Relaxed structures from a DFT study of these cases:
- a 2-atom Pd cluster on bare ZrN(100)
- a single Pd adatom on bare ZrN(100)
- a 3-atom Pd cluster on bare ZrN(100)
- a 4-atom Pd cluster on bare ZrN(100)
- a 5-atom Pd cluster on bare ZrN(100)
- a 6-atom Pd cluster on bare ZrN(100)

They can include metastable forms and reference structures, such as a clean host or a free molecule. Learned potentials proposed many of the starting structures, and made any amorphous part.

A slab (N52Pd4Zr52), relaxed in r2SCAN+rVV10 with the first 52 atoms held:
108
Lattice="11.6696 0 0 0 11.6696 0 0 0 25.4" pbc="T T F"
N 0 0 2
Zr 2.244 0.449 2
N 4.488 0.898 2
Zr 6.732 1.346 2
N 8.977 1.795 2
Zr 11.221 2.244 2
N 1.795 2.693 2
Zr 4.04 3.142 2
N 6.284 3.591 2
Zr 8.528 4.04 2
N 10.772 4.488 2
Zr 1.346 4.937 2
N 3.591 5.386 2
Zr 5.835 5.835 2
N 8.079 6.284 2
Zr 10.323 6.732 2
N 0.898 7.181 2
Zr 3.142 7.63 2
N 5.386 8.079 2
Zr 7.63 8.528 2
N 9.874 8.977 2
Zr 0.449 9.425 2
N 2.693 9.874 2
Zr 4.937 10.323 2
N 7.181 10.772 2
Zr 9.425 11.221 2
Zr 0 0 4.289
N 2.244 0.449 4.289
Zr 4.488 0.898 4.289
N 6.732 1.346 4.289
Zr 8.977 1.795 4.289
N 11.221 2.244 4.289
Zr 1.795 2.693 4.289
N 4.04 3.142 4.289
Zr 6.284 3.591 4.289
N 8.528 4.04 4.289
Zr 10.772 4.488 4.289
N 1.346 4.937 4.289
Zr 3.591 5.386 4.289
N 5.835 5.835 4.289
Zr 8.079 6.284 4.289
N 10.323 6.732 4.289
Zr 0.898 7.181 4.289
N 3.142 7.63 4.289
Zr 5.386 8.079 4.289
N 7.63 8.528 4.289
Zr 9.874 8.977 4.289
N 0.449 9.425 4.289
Zr 2.693 9.874 4.289
N 4.937 10.323 4.289
Zr 7.181 10.772 4.289
N 9.425 11.221 4.289
Zr 2.244 0.448 6.568
N 4.485 0.897 6.605
Zr 6.732 1.347 6.579
N 8.98 1.795 6.605
Zr 11.221 2.245 6.568
N 1.793 2.698 6.644
Zr 4.04 3.143 6.575
N 6.284 3.594 6.605
Zr 8.528 4.039 6.575
Zr 1.343 4.947 6.553
Zr 5.834 5.835 6.569
N 8.084 6.286 6.643
Zr 10.333 6.736 6.553
Zr 3.132 7.627 6.553
N 5.381 8.077 6.643
Zr 7.631 8.528 6.569
Zr 0.452 9.415 6.552
Zr 4.936 10.323 6.575
N 7.181 10.769 6.605
Zr 9.425 11.22 6.575
N 0.002 11.664 6.644
N 10.774 4.491 6.669
N 3.588 5.388 6.669
N 0.898 7.181 6.661
N 9.877 8.974 6.669
N 2.691 9.871 6.669
Zr 11.663 0.013 8.823
Zr 4.5 0.909 8.777
Zr 8.965 1.784 8.777
Zr 1.802 2.679 8.823
Zr 6.295 3.579 8.777
N 1.357 4.884 8.751
Zr 8.066 6.277 8.822
N 10.27 6.721 8.751
N 3.196 7.641 8.752
Zr 5.399 8.086 8.822
N 0.438 9.478 8.75
Zr 7.17 10.784 8.777
N 2.249 0.449 8.91
N 6.732 1.346 8.936
N 11.215 2.244 8.91
N 4.045 3.143 8.915
N 8.529 4.034 8.915
Zr 10.742 4.442 8.876
Zr 3.636 5.356 8.875
N 5.835 5.83 8.911
Zr 0.897 7.181 8.906
N 7.63 8.533 8.91
Zr 9.828 9.007 8.876
Zr 2.723 9.92 8.876
N 4.936 10.329 8.915
N 9.419 11.22 8.915
Pd 1.287 5.235 10.813
Pd 10.626 6.793 10.814
Pd 2.835 7.572 10.815
Pd 0.504 9.13 10.813

A slab (N52Pd4Zr52), relaxed in r2SCAN+rVV10 with the first 52 atoms held:
108
Lattice="11.6696 0 0 0 11.6696 0 0 0 25.4" pbc="T T F"
N 0 0 2
Zr 2.244 0.449 2
N 4.488 0.898 2
Zr 6.732 1.346 2
N 8.977 1.795 2
Zr 11.221 2.244 2
N 1.795 2.693 2
Zr 4.04 3.142 2
N 6.284 3.591 2
Zr 8.528 4.04 2
N 10.772 4.488 2
Zr 1.346 4.937 2
N 3.591 5.386 2
Zr 5.835 5.835 2
N 8.079 6.284 2
Zr 10.323 6.732 2
N 0.898 7.181 2
Zr 3.142 7.63 2
N 5.386 8.079 2
Zr 7.63 8.528 2
N 9.874 8.977 2
Zr 0.449 9.425 2
N 2.693 9.874 2
Zr 4.937 10.323 2
N 7.181 10.772 2
Zr 9.425 11.221 2
Zr 0 0 4.289
N 2.244 0.449 4.289
Zr 4.488 0.898 4.289
N 6.732 1.346 4.289
Zr 8.977 1.795 4.289
N 11.221 2.244 4.289
Zr 1.795 2.693 4.289
N 4.04 3.142 4.289
Zr 6.284 3.591 4.289
N 8.528 4.04 4.289
Zr 10.772 4.488 4.289
N 1.346 4.937 4.289
Zr 3.591 5.386 4.289
N 5.835 5.835 4.289
Zr 8.079 6.284 4.289
N 10.323 6.732 4.289
Zr 0.898 7.181 4.289
N 3.142 7.63 4.289
Zr 5.386 8.079 4.289
N 7.63 8.528 4.289
Zr 9.874 8.977 4.289
N 0.449 9.425 4.289
Zr 2.693 9.874 4.289
N 4.937 10.323 4.289
Zr 7.181 10.772 4.289
N 9.425 11.221 4.289
Zr 11.215 2.235 6.55
Zr 2.244 0.448 6.557
N 4.486 0.896 6.61
Zr 6.733 1.345 6.57
N 1.788 2.691 6.644
Zr 4.041 3.147 6.578
N 6.287 3.588 6.601
Zr 8.529 4.042 6.576
N 10.777 4.482 6.646
Zr 1.35 4.939 6.574
N 3.587 5.386 6.602
Zr 5.832 5.832 6.58
N 8.08 6.285 6.605
Zr 10.324 6.733 6.569
N 0.895 7.189 6.646
Zr 3.146 7.626 6.581
N 5.388 8.081 6.603
Zr 7.629 8.527 6.574
Zr 0.439 9.431 6.55
N 2.685 9.872 6.647
Zr 4.933 10.321 6.566
N 7.185 10.773 6.647
Zr 9.437 11.225 6.553
N 0.007 0.002 6.662
N 8.977 1.796 6.676
N 9.874 8.977 6.677
N 9.361 11.209 8.705
N 2.26 0.453 8.835
Zr 4.489 0.905 8.774
N 11.227 2.3 8.757
Zr 1.824 2.715 8.829
Zr 6.268 3.599 8.777
Zr 10.771 4.513 8.818
Zr 3.6 5.387 8.781
Zr 8.067 6.27 8.777
Zr 0.915 7.164 8.82
Zr 5.388 8.066 8.778
N 0.477 9.379 8.756
Zr 2.729 9.867 8.83
Zr 7.149 10.764 8.832
Zr 0.065 0.011 8.905
N 6.737 1.352 8.898
Zr 8.932 1.826 8.882
N 4.039 3.14 8.938
N 8.525 4.029 8.918
N 1.35 4.94 8.914
N 5.832 5.836 8.935
N 10.321 6.739 8.915
N 3.143 7.626 8.917
N 7.631 8.523 8.902
Zr 9.842 8.931 8.88
N 4.936 10.323 8.93
Pd 9.594 11.253 10.735
Pd 11.25 1.816 10.802
Pd 0.311 9.829 10.802
Pd 11.35 11.604 12.595

A slab (N52Pd4Zr52), relaxed in RPBE with the first 52 atoms held:
108
Lattice="11.6696 0 0 0 11.6696 0 0 0 25.4" pbc="T T F"
N 0 0 2
Zr 2.244 0.449 2
N 4.488 0.898 2
Zr 6.732 1.346 2
N 8.977 1.795 2
Zr 11.221 2.244 2
N 1.795 2.693 2
Zr 4.04 3.142 2
N 6.284 3.591 2
Zr 8.528 4.04 2
N 10.772 4.488 2
Zr 1.346 4.937 2
N 3.591 5.386 2
Zr 5.835 5.835 2
N 8.079 6.284 2
Zr 10.323 6.732 2
N 0.898 7.181 2
Zr 3.142 7.63 2
N 5.386 8.079 2
Zr 7.63 8.528 2
N 9.874 8.977 2
Zr 0.449 9.425 2
N 2.693 9.874 2
Zr 4.937 10.323 2
N 7.181 10.772 2
Zr 9.425 11.221 2
Zr 0 0 4.289
N 2.244 0.449 4.289
Zr 4.488 0.898 4.289
N 6.732 1.346 4.289
Zr 8.977 1.795 4.289
N 11.221 2.244 4.289
Zr 1.795 2.693 4.289
N 4.04 3.142 4.289
Zr 6.284 3.591 4.289
N 8.528 4.04 4.289
Zr 10.772 4.488 4.289
N 1.346 4.937 4.289
Zr 3.591 5.386 4.289
N 5.835 5.835 4.289
Zr 8.079 6.284 4.289
N 10.323 6.732 4.289
Zr 0.898 7.181 4.289
N 3.142 7.63 4.289
Zr 5.386 8.079 4.289
N 7.63 8.528 4.289
Zr 9.874 8.977 4.289
N 0.449 9.425 4.289
Zr 2.693 9.874 4.289
N 4.937 10.323 4.289
Zr 7.181 10.772 4.289
N 9.425 11.221 4.289
N -0.001 0.001 6.631
Zr 2.246 0.447 6.618
N 4.49 0.9 6.628
Zr 6.732 1.347 6.611
Zr 11.223 2.243 6.616
N 1.794 2.694 6.631
Zr 4.037 3.142 6.618
Zr 8.525 4.049 6.592
Zr 1.347 4.938 6.611
Zr 5.842 5.832 6.592
Zr 10.319 6.726 6.592
Zr 3.14 7.632 6.617
Zr 7.631 8.527 6.596
Zr 0.452 9.43 6.622
N 2.693 9.872 6.631
Zr 4.932 10.325 6.618
N 7.183 10.77 6.633
Zr 9.428 11.218 6.605
N 8.976 1.801 6.675
N 6.285 3.593 6.706
N 10.77 4.49 6.706
N 3.598 5.39 6.67
N 8.078 6.288 6.697
N 0.89 7.179 6.671
N 5.388 8.072 6.673
N 9.875 8.969 6.675
Zr 0.013 0.002 8.833
Zr 4.479 0.883 8.831
Zr 1.809 2.681 8.832
N 8.537 3.988 8.776
N 5.788 5.841 8.848
N 10.363 6.756 8.848
Zr 2.692 9.884 8.836
Zr 7.173 10.776 8.824
Zr 8.986 1.76 8.885
Zr 6.253 3.547 8.937
Zr 10.818 4.458 8.935
Zr 3.565 5.384 8.868
Zr 0.917 7.2 8.871
Zr 5.362 8.109 8.883
N 7.626 8.546 8.901
Zr 9.881 9.015 8.883
N 2.243 0.447 9.01
N 6.725 1.347 8.977
N 11.227 2.242 8.981
N 4.046 3.138 8.999
N 1.342 4.934 8.999
Zr 8.07 6.335 8.976
N 3.139 7.635 8.997
N 0.454 9.429 8.996
N 4.939 10.324 9.017
N 9.425 11.22 9.012
Pd 8.505 4.155 10.857
Pd 6.269 5.877 10.948
Pd 9.909 6.606 10.95
Pd 8.159 5.89 12.829

A slab (N52Pd4Zr52), relaxed in PBEsol with the first 52 atoms held:
108
Lattice="11.6696 0 0 0 11.6696 0 0 0 25.4" pbc="T T F"
N 0 0 2
Zr 2.244 0.449 2
N 4.488 0.898 2
Zr 6.732 1.346 2
N 8.977 1.795 2
Zr 11.221 2.244 2
N 1.795 2.693 2
Zr 4.04 3.142 2
N 6.284 3.591 2
Zr 8.528 4.04 2
N 10.772 4.488 2
Zr 1.346 4.937 2
N 3.591 5.386 2
Zr 5.835 5.835 2
N 8.079 6.284 2
Zr 10.323 6.732 2
N 0.898 7.181 2
Zr 3.142 7.63 2
N 5.386 8.079 2
Zr 7.63 8.528 2
N 9.874 8.977 2
Zr 0.449 9.425 2
N 2.693 9.874 2
Zr 4.937 10.323 2
N 7.181 10.772 2
Zr 9.425 11.221 2
Zr 0 0 4.289
N 2.244 0.449 4.289
Zr 4.488 0.898 4.289
N 6.732 1.346 4.289
Zr 8.977 1.795 4.289
N 11.221 2.244 4.289
Zr 1.795 2.693 4.289
N 4.04 3.142 4.289
Zr 6.284 3.591 4.289
N 8.528 4.04 4.289
Zr 10.772 4.488 4.289
N 1.346 4.937 4.289
Zr 3.591 5.386 4.289
N 5.835 5.835 4.289
Zr 8.079 6.284 4.289
N 10.323 6.732 4.289
Zr 0.898 7.181 4.289
N 3.142 7.63 4.289
Zr 5.386 8.079 4.289
N 7.63 8.528 4.289
Zr 9.874 8.977 4.289
N 0.449 9.425 4.289
Zr 2.693 9.874 4.289
N 4.937 10.323 4.289
Zr 7.181 10.772 4.289
N 9.425 11.221 4.289
Zr 6.734 1.346 6.55
Zr 8.524 4.05 6.54
Zr 1.346 4.937 6.549
Zr 5.841 5.83 6.534
Zr 10.32 6.725 6.534
Zr 7.63 8.533 6.538
Zr 9.427 11.217 6.544
N 11.668 0.001 6.577
Zr 2.246 0.446 6.553
N 4.49 0.9 6.574
N 8.976 1.798 6.613
Zr 11.222 2.241 6.553
N 1.794 2.693 6.576
Zr 4.037 3.142 6.554
N 6.284 3.591 6.638
N 10.772 4.488 6.638
N 3.596 5.39 6.611
N 8.078 6.291 6.623
N 0.892 7.179 6.612
Zr 3.142 7.633 6.552
N 5.387 8.073 6.612
N 9.877 8.97 6.613
Zr 0.452 9.429 6.558
N 2.694 9.872 6.577
Zr 4.933 10.325 6.552
N 7.182 10.772 6.578
Zr 0.012 0.001 8.731
Zr 4.479 0.883 8.729
Zr 1.808 2.681 8.729
N 8.542 3.962 8.678
N 5.773 5.841 8.724
N 10.376 6.76 8.725
Zr 2.692 9.883 8.733
Zr 7.175 10.77 8.726
Zr 8.985 1.761 8.776
Zr 6.251 3.542 8.822
Zr 10.821 4.453 8.819
Zr 3.565 5.385 8.766
Zr 8.066 6.357 8.835
Zr 0.916 7.199 8.769
Zr 5.367 8.11 8.78
N 7.625 8.551 8.809
Zr 9.878 9.013 8.781
N 2.244 0.445 8.885
N 6.725 1.348 8.862
N 11.227 2.241 8.866
N 4.045 3.135 8.878
N 1.343 4.933 8.877
N 3.137 7.637 8.874
N 0.457 9.43 8.874
N 4.937 10.325 8.89
N 9.428 11.218 8.886
Pd 8.486 4.258 10.672
Pd 6.254 5.873 10.727
Pd 9.924 6.609 10.729
Pd 8.134 6.017 12.505

A slab (N52Pd4Zr52), relaxed in RPBE with the first 52 atoms held:
108
Lattice="11.6696 0 0 0 11.6696 0 0 0 25.4" pbc="T T F"
N 0 0 2
Zr 2.244 0.449 2
N 4.488 0.898 2
Zr 6.732 1.346 2
N 8.977 1.795 2
Zr 11.221 2.244 2
N 1.795 2.693 2
Zr 4.04 3.142 2
N 6.284 3.591 2
Zr 8.528 4.04 2
N 10.772 4.488 2
Zr 1.346 4.937 2
N 3.591 5.386 2
Zr 5.835 5.835 2
N 8.079 6.284 2
Zr 10.323 6.732 2
N 0.898 7.181 2
Zr 3.142 7.63 2
N 5.386 8.079 2
Zr 7.63 8.528 2
N 9.874 8.977 2
Zr 0.449 9.425 2
N 2.693 9.874 2
Zr 4.937 10.323 2
N 7.181 10.772 2
Zr 9.425 11.221 2
Zr 0 0 4.289
N 2.244 0.449 4.289
Zr 4.488 0.898 4.289
N 6.732 1.346 4.289
Zr 8.977 1.795 4.289
N 11.221 2.244 4.289
Zr 1.795 2.693 4.289
N 4.04 3.142 4.289
Zr 6.284 3.591 4.289
N 8.528 4.04 4.289
Zr 10.772 4.488 4.289
N 1.346 4.937 4.289
Zr 3.591 5.386 4.289
N 5.835 5.835 4.289
Zr 8.079 6.284 4.289
N 10.323 6.732 4.289
Zr 0.898 7.181 4.289
N 3.142 7.63 4.289
Zr 5.386 8.079 4.289
N 7.63 8.528 4.289
Zr 9.874 8.977 4.289
N 0.449 9.425 4.289
Zr 2.693 9.874 4.289
N 4.937 10.323 4.289
Zr 7.181 10.772 4.289
N 9.425 11.221 4.289
Zr 2.243 0.448 6.598
N 4.486 0.896 6.636
Zr 6.733 1.346 6.61
Zr 11.217 2.236 6.591
Zr 4.041 3.147 6.617
N 6.286 3.588 6.629
Zr 8.527 4.042 6.617
Zr 1.349 4.938 6.614
N 3.588 5.386 6.631
Zr 5.832 5.833 6.618
N 8.08 6.285 6.631
Zr 10.323 6.733 6.608
Zr 3.146 7.627 6.622
N 5.387 8.08 6.631
Zr 7.628 8.525 6.615
Zr 0.442 9.431 6.591
Zr 4.934 10.321 6.604
Zr 9.436 11.224 6.595
N 0.004 0.001 6.7
N 8.979 1.794 6.706
N 1.788 2.691 6.672
N 10.775 4.482 6.674
N 0.895 7.189 6.674
N 9.876 8.979 6.707
N 2.685 9.873 6.675
N 7.187 10.773 6.675
Zr 4.49 0.906 8.826
N 11.227 2.29 8.84
Zr 6.269 3.6 8.831
Zr 3.6 5.387 8.835
Zr 8.066 6.27 8.831
Zr 5.388 8.066 8.832
N 0.472 9.387 8.839
N 9.371 11.211 8.78
N 2.261 0.453 8.909
Zr 8.932 1.826 8.936
Zr 1.825 2.715 8.882
Zr 10.771 4.513 8.872
Zr 0.916 7.164 8.874
Zr 9.843 8.931 8.934
Zr 2.73 9.868 8.883
Zr 7.147 10.764 8.883
Zr 0.055 0.01 8.983
N 6.733 1.353 8.979
N 4.04 3.14 9.017
N 8.523 4.033 8.997
N 1.352 4.942 8.993
N 5.832 5.835 9.011
N 10.32 6.735 8.995
N 3.146 7.625 8.993
N 7.628 8.522 8.983
N 4.935 10.323 9.01
Pd 11.262 1.85 10.936
Pd 0.337 9.801 10.935
Pd 9.569 11.248 10.859
Pd 11.328 11.598 12.796

A slab (N52Pd4Zr52), relaxed in PBEsol with the first 52 atoms held:
108
Lattice="11.6696 0 0 0 11.6696 0 0 0 25.4" pbc="T T F"
N 0 0 2
Zr 2.244 0.449 2
N 4.488 0.898 2
Zr 6.732 1.346 2
N 8.977 1.795 2
Zr 11.221 2.244 2
N 1.795 2.693 2
Zr 4.04 3.142 2
N 6.284 3.591 2
Zr 8.528 4.04 2
N 10.772 4.488 2
Zr 1.346 4.937 2
N 3.591 5.386 2
Zr 5.835 5.835 2
N 8.079 6.284 2
Zr 10.323 6.732 2
N 0.898 7.181 2
Zr 3.142 7.63 2
N 5.386 8.079 2
Zr 7.63 8.528 2
N 9.874 8.977 2
Zr 0.449 9.425 2
N 2.693 9.874 2
Zr 4.937 10.323 2
N 7.181 10.772 2
Zr 9.425 11.221 2
Zr 0 0 4.289
N 2.244 0.449 4.289
Zr 4.488 0.898 4.289
N 6.732 1.346 4.289
Zr 8.977 1.795 4.289
N 11.221 2.244 4.289
Zr 1.795 2.693 4.289
N 4.04 3.142 4.289
Zr 6.284 3.591 4.289
N 8.528 4.04 4.289
Zr 10.772 4.488 4.289
N 1.346 4.937 4.289
Zr 3.591 5.386 4.289
N 5.835 5.835 4.289
Zr 8.079 6.284 4.289
N 10.323 6.732 4.289
Zr 0.898 7.181 4.289
N 3.142 7.63 4.289
Zr 5.386 8.079 4.289
N 7.63 8.528 4.289
Zr 9.874 8.977 4.289
N 0.449 9.425 4.289
Zr 2.693 9.874 4.289
N 4.937 10.323 4.289
Zr 7.181 10.772 4.289
N 9.425 11.221 4.289
Zr 2.247 0.449 6.537
Zr 6.733 1.345 6.548
Zr 11.215 2.237 6.537
Zr 10.324 6.733 6.548
Zr 0.44 9.429 6.537
Zr 4.933 10.321 6.543
Zr 9.437 11.225 6.539
N 0.008 0.002 6.624
N 4.487 0.897 6.578
N 8.977 1.796 6.639
N 1.79 2.692 6.61
Zr 4.042 3.147 6.553
N 6.286 3.589 6.573
Zr 8.528 4.042 6.553
N 10.776 4.483 6.611
Zr 1.35 4.938 6.551
N 3.588 5.386 6.575
Zr 5.832 5.833 6.553
N 8.079 6.285 6.575
N 0.896 7.188 6.611
Zr 3.146 7.626 6.557
N 5.387 8.08 6.575
Zr 7.627 8.527 6.551
N 9.874 8.976 6.639
N 2.687 9.872 6.612
N 7.184 10.773 6.613
Zr 4.489 0.905 8.725
N 11.23 2.304 8.731
Zr 6.268 3.6 8.728
Zr 3.6 5.387 8.732
Zr 8.066 6.27 8.728
Zr 5.388 8.066 8.729
N 0.48 9.375 8.73
N 9.352 11.207 8.672
Zr 0.072 0.013 8.838
N 2.267 0.454 8.805
Zr 8.927 1.829 8.822
Zr 1.828 2.716 8.775
Zr 10.771 4.515 8.765
Zr 0.916 7.162 8.767
Zr 9.838 8.926 8.82
Zr 2.732 9.867 8.776
Zr 7.146 10.764 8.777
N 6.733 1.355 8.86
N 4.042 3.142 8.891
N 8.522 4.033 8.877
N 1.353 4.941 8.874
N 5.832 5.836 8.886
N 10.319 6.736 8.877
N 3.146 7.624 8.874
N 7.627 8.521 8.863
N 4.936 10.322 8.886
Pd 11.24 1.807 10.734
Pd 0.3 9.833 10.734
Pd 9.609 11.256 10.668
Pd 11.352 11.604 12.521

A slab (N52Pd5Zr52), relaxed in r2SCAN+rVV10 with the first 52 atoms held:
109
Lattice="11.6696 0 0 0 11.6696 0 0 0 25.4" pbc="T T F"
N 0 0 2
Zr 2.244 0.449 2
N 4.488 0.898 2
Zr 6.732 1.346 2
N 8.977 1.795 2
Zr 11.221 2.244 2
N 1.795 2.693 2
Zr 4.04 3.142 2
N 6.284 3.591 2
Zr 8.528 4.04 2
N 10.772 4.488 2
Zr 1.346 4.937 2
N 3.591 5.386 2
Zr 5.835 5.835 2
N 8.079 6.284 2
Zr 10.323 6.732 2
N 0.898 7.181 2
Zr 3.142 7.63 2
N 5.386 8.079 2
Zr 7.63 8.528 2
N 9.874 8.977 2
Zr 0.449 9.425 2
N 2.693 9.874 2
Zr 4.937 10.323 2
N 7.181 10.772 2
Zr 9.425 11.221 2
Zr 0 0 4.289
N 2.244 0.449 4.289
Zr 4.488 0.898 4.289
N 6.732 1.346 4.289
Zr 8.977 1.795 4.289
N 11.221 2.244 4.289
Zr 1.795 2.693 4.289
N 4.04 3.142 4.289
Zr 6.284 3.591 4.289
N 8.528 4.04 4.289
Zr 10.772 4.488 4.289
N 1.346 4.937 4.289
Zr 3.591 5.386 4.289
N 5.835 5.835 4.289
Zr 8.079 6.284 4.289
N 10.323 6.732 4.289
Zr 0.898 7.181 4.289
N 3.142 7.63 4.289
Zr 5.386 8.079 4.289
N 7.63 8.528 4.289
Zr 9.874 8.977 4.289
N 0.449 9.425 4.289
Zr 2.693 9.874 4.289
N 4.937 10.323 4.289
Zr 7.181 10.772 4.289
N 9.425 11.221 4.289
Zr 10.332 6.748 6.547
Zr 0.446 9.436 6.537
Zr 2.226 0.423 6.561
N 4.477 0.892 6.616
Zr 6.737 1.353 6.592
N 8.987 1.786 6.626
Zr 11.225 2.223 6.581
Zr 4.043 3.142 6.584
N 6.284 3.595 6.595
Zr 8.53 4.038 6.585
Zr 1.338 4.949 6.568
Zr 5.829 5.83 6.578
N 8.083 6.288 6.62
N 0.893 7.178 6.649
Zr 3.116 7.642 6.559
Zr 7.644 8.536 6.565
Zr 4.929 10.32 6.565
N 7.19 10.772 6.641
Zr 9.459 11.208 6.568
N 1.796 2.685 6.652
N 10.778 4.49 6.684
N 3.58 5.393 6.673
N 5.383 8.079 6.659
N 9.87 8.977 6.684
N 2.697 9.877 6.68
N 0.002 11.666 6.701
N 0.448 9.403 8.64
N 3.202 7.625 8.748
N 2.259 0.469 8.843
Zr 4.513 0.912 8.781
Zr 8.969 1.802 8.797
Zr 1.801 2.67 8.819
Zr 6.292 3.584 8.779
N 1.377 4.865 8.779
Zr 8.068 6.272 8.781
N 10.278 6.729 8.784
Zr 5.398 8.083 8.83
Zr 7.187 10.787 8.803
N 9.388 11.254 8.813
N 6.746 1.338 8.943
N 11.23 2.218 8.897
N 4.032 3.145 8.927
N 8.546 4.045 8.941
Zr 10.755 4.496 8.879
Zr 3.603 5.369 8.87
N 5.822 5.844 8.917
N 7.636 8.527 8.889
N 4.942 10.325 8.879
Zr 0.844 7.233 8.957
Zr 9.885 8.955 8.995
Zr 2.699 9.897 8.987
Zr 0.014 11.595 9.038
Pd 2.751 7.802 10.826
Pd 1.048 5.466 10.865
Pd 10.427 10.323 11.157
Pd 1.432 10.294 11.272
Pd 0.103 7.97 11.415

A slab (N52Pd5Zr52), relaxed in r2SCAN+rVV10 with the first 52 atoms held:
109
Lattice="11.6696 0 0 0 11.6696 0 0 0 25.4" pbc="T T F"
N 0 0 2
Zr 2.244 0.449 2
N 4.488 0.898 2
Zr 6.732 1.346 2
N 8.977 1.795 2
Zr 11.221 2.244 2
N 1.795 2.693 2
Zr 4.04 3.142 2
N 6.284 3.591 2
Zr 8.528 4.04 2
N 10.772 4.488 2
Zr 1.346 4.937 2
N 3.591 5.386 2
Zr 5.835 5.835 2
N 8.079 6.284 2
Zr 10.323 6.732 2
N 0.898 7.181 2
Zr 3.142 7.63 2
N 5.386 8.079 2
Zr 7.63 8.528 2
N 9.874 8.977 2
Zr 0.449 9.425 2
N 2.693 9.874 2
Zr 4.937 10.323 2
N 7.181 10.772 2
Zr 9.425 11.221 2
Zr 0 0 4.289
N 2.244 0.449 4.289
Zr 4.488 0.898 4.289
N 6.732 1.346 4.289
Zr 8.977 1.795 4.289
N 11.221 2.244 4.289
Zr 1.795 2.693 4.289
N 4.04 3.142 4.289
Zr 6.284 3.591 4.289
N 8.528 4.04 4.289
Zr 10.772 4.488 4.289
N 1.346 4.937 4.289
Zr 3.591 5.386 4.289
N 5.835 5.835 4.289
Zr 8.079 6.284 4.289
N 10.323 6.732 4.289
Zr 0.898 7.181 4.289
N 3.142 7.63 4.289
Zr 5.386 8.079 4.289
N 7.63 8.528 4.289
Zr 9.874 8.977 4.289
N 0.449 9.425 4.289
Zr 2.693 9.874 4.289
N 4.937 10.323 4.289
Zr 7.181 10.772 4.289
N 9.425 11.221 4.289
Zr 8.511 4.047 6.549
Zr 5.832 5.844 6.539
N 0.002 0.002 6.6
Zr 2.246 0.448 6.585
Zr 6.721 1.357 6.566
Zr 11.215 2.238 6.575
N 1.803 2.696 6.646
Zr 4.058 3.163 6.556
N 6.29 3.589 6.649
N 10.769 4.488 6.631
Zr 1.358 4.94 6.563
Zr 10.309 6.734 6.57
N 0.905 7.18 6.624
Zr 3.17 7.621 6.565
Zr 7.609 8.501 6.566
N 9.859 8.971 6.624
Zr 0.45 9.428 6.588
N 2.701 9.867 6.62
Zr 4.945 10.303 6.581
Zr 9.428 11.219 6.586
N 4.489 0.898 6.691
N 8.964 1.8 6.67
N 3.587 5.389 6.676
N 8.082 6.285 6.684
N 5.387 8.075 6.707
N 7.184 10.764 6.656
N 5.839 5.807 8.643
N 3.986 3.113 8.737
N 6.736 1.269 8.769
Zr 1.771 2.687 8.825
N 8.564 4.059 8.79
Zr 10.772 4.494 8.786
Zr 0.89 7.193 8.784
N 3.116 7.643 8.85
N 7.653 8.568 8.809
Zr 9.891 8.978 8.794
Zr 2.681 9.87 8.789
Zr 7.189 10.753 8.831
Zr 0.002 11.662 8.782
N 2.259 0.452 8.924
Zr 4.475 0.889 8.891
Zr 8.997 1.792 8.862
N 11.207 2.252 8.932
N 1.346 4.946 8.874
N 10.316 6.722 8.901
N 0.452 9.419 8.942
N 4.944 10.302 8.909
N 9.415 11.214 8.918
Zr 6.316 3.657 8.963
Zr 3.577 5.399 8.986
Zr 8.073 6.268 8.994
Zr 5.389 8.009 9.033
Pd 4.303 3.406 10.816
Pd 6.735 1.893 10.851
Pd 7.014 7.257 11.174
Pd 4.557 6.211 11.278
Pd 6.67 4.569 11.435
